[harmonic transition-state theory on r²SCAN+rVV10//rev-vdW-DF2] the reaction Mo(CH2CHCH2)Cp(CO)2* → Mo(CH2CHCH2)Cp(CO)* + CO* on Mo(110) precovered with 4.6 NH per nm², 1.75 nm² cell (remark: the same calculation in rev-vdW-DF2 missed its lab check on clean surfaces' barriers; the barrier may be too high, as the path starts above the reactants' lowest state; may be too fast, as any rise to the separated fragments isn't counted): log10 of the forward rate constant in s⁻¹ (200 °C) = 5.1, log10 of the forward rate constant in s⁻¹ (300 °C) = 6.5, log10 of the forward rate constant in s⁻¹ (400 °C) = 7.5, log10 of the reaction probability per collision from the gas (300 °C, if the layer doesn't block it) = 0.0